With DFT (r2SCAN), we obtain for K4Li4Te3Se (space group Pm) a density ρ of 3.216 g cm⁻³, a nearest-neighbor distance averaged over all atoms of 2.994 Å, a lattice parameter along the a axis of 8.270 Å, a cell parameter along the b axis of 4.855 Å, a c-axis length of 8.308 Å and an angle β between the conventional lattice vectors a and c of 90.91 °.

With DFT-PBEsol, we obtain for Hf₄PdIn (space group No. 10) a density ρ of 12.84 g cm⁻³, a nearest-neighbor distance averaged over all atoms of 2.990 Å and a mean interatomic distance between hafnium and its 14 nearest neighbouring atoms of 3.208 Å.

Calculations on Ge₂Sn₃ (space group No. 160) with DFT (r2SCAN) yield a density ρ of 5.525 g cm⁻³, a nearest-neighbor distance averaged over all atoms of 2.658 Å, a lattice parameter along the a axis of 4.404 Å, a c-axis length of 53.84 Å and an average nearest-neighbor distance at the 4-coordinate Sn site of 2.712 Å.

Calculations on MoS₃ (space group No. 173) with DFT (r2SCAN) yield a density ρ of 3.754 g cm⁻³, a nearest-neighbor distance averaged over all atoms of 2.195 Å, a lattice parameter along the a axis of 6.025 Å, a c-axis length of 5.407 Å and a mean first-shell distance ⟨R⟩ for the S site of 2.195 Å.

Calculations on Mg₂PtCu (space group No. 123) with DFT (r2SCAN) yield a density ρ of 8.308 g cm⁻³, a nearest-neighbor distance averaged over all atoms of 2.715 Å, a lattice parameter along the a axis of 4.532 Å, a c-axis length of 2.989 Å and an average nearest-neighbor distance at the 12-coordinate Cu site of 2.842 Å.

In experiments on CaWO4 (scheelite, I41/a), the density is 6.06 g/cm³ (298 K). With DFT (r2SCAN), we obtain for CaWO₄ (space group No. 141) a density ρ of 5.252 g cm⁻³, a nearest-neighbor distance averaged over all atoms of 1.882 Å, a lattice parameter along the a axis of 7.391 Å, a c-axis length of 6.666 Å and a min. NN distance for W of 1.787 Å.

Calculations on Cu₃In₄ (space group No. 166) with DFT (r2SCAN) yield a density ρ of 8.315 g cm⁻³, a nearest-neighbor distance averaged over all atoms of 2.722 Å, a lattice parameter along the a axis of 4.516 Å, a c-axis length of 22.05 Å and a mean first-shell distance ⟨R⟩ for the Cu site of 2.911 Å.

With DFT (r2SCAN), we obtain for Ti₂TaC₃ (space group No. 71) a density ρ of 8.257 g cm⁻³, a nearest-neighbor distance averaged over all atoms of 2.177 Å, a lattice parameter along the a axis of 3.097 Å, a cell parameter along the b axis of 4.376 Å, a c-axis length of 9.280 Å and an average nearest-neighbor distance at the 6-coordinate Ta site of 2.195 Å.

Calculations on CsNaLi₂Se₂ (space group No. 99) with DFT-PBEsol yield a density ρ of 3.511 g cm⁻³, a nearest-neighbor distance averaged over all atoms of 2.789 Å, a lattice parameter along the a axis of 4.325 Å, a c-axis length of 8.287 Å and an average nearest-neighbor distance at the 9-coordinate Na site of 3.059 Å.

Calculations on WCdInF₆ (space group No. 149) with DFT (r2SCAN) (remark: doubtful: two programs disagree under PBEsol) yield a density ρ of 4.734 g cm⁻³, a lattice parameter along the a axis of 6.868 Å, a c-axis length of 4.508 Å and an average nearest-neighbor distance at the 6-coordinate W site of 1.901 Å.

Calculations on As₂S₂Se (space group No. 58) with DFT-PBEsol yield a density ρ of 4.445 g cm⁻³, a nearest-neighbor distance averaged over all atoms of 2.407 Å, a lattice parameter along the a axis of 5.152 Å, a cell parameter along the b axis of 11.52 Å, a c-axis length of 3.687 Å and an average nearest-neighbor distance at the 6-coordinate As site of 2.601 Å.

With DFT (r2SCAN), we obtain for Ca₂FeWO₆ (space group No. 225) a density ρ of 5.803 g cm⁻³, a nearest-neighbor distance averaged over all atoms of 2.092 Å, a lattice parameter along the a axis of 7.808 Å and an average nearest-neighbor distance at the 12-coordinate Ca site of 2.761 Å.

In experiments on KS (P-62m), the density is 1.973 g/cm³. Calculations on KS (space group P63/mmc) with hybrid DFT (HSE06) yield a density ρ of 1.921 g cm⁻³, a nearest-neighbor distance averaged over all atoms of 2.692 Å, a lattice parameter along the a axis of 5.077 Å, a c-axis length of 11.02 Å and a mean first-shell distance ⟨R⟩ for the S site of 2.133 Å.

With DFT (r2SCAN), we obtain for Ti₄WRu₃ (space group No. 123) a density ρ of 9.527 g cm⁻³, a nearest-neighbor distance averaged over all atoms of 2.667 Å, a lattice parameter along the a axis of 3.077 Å, a c-axis length of 12.49 Å and an average nearest-neighbor distance at the 14-coordinate Ru site of 2.843 Å.

With DFT (r2SCAN), we obtain for InZn2 (space group R-3m) a density ρ of 6.615 g cm⁻³, a lattice parameter along the a axis of 4.103 Å, a c-axis length of 12.69 Å and an average nearest-neighbor distance at the 7-coordinate Zn site of 2.738 Å.

With DFT (r2SCAN), we obtain for CdCu4S4Se (space group R3m) a density ρ of 4.992 g cm⁻³, a nearest-neighbor distance averaged over all atoms of 2.288 Å, a lattice parameter along the a axis of 3.721 Å, a c-axis length of 47.74 Å and an average nearest-neighbor distance at the 4-coordinate Cu site of 2.268 Å.